First-principles data

V2NiH6 in I4/mmm; r²SCAN; shear modulus 54 GPa; Young's modulus 143 GPa